DFT results

With vdW-DF-cx, we obtain for a 2D sheet of Ge4TeSe3 (remark: doubtful: it includes the strain energy of another functional's geometry) an alloy formation energy referenced to the corresponding GeSe and GeTe sheets of 13.18 meV per atom.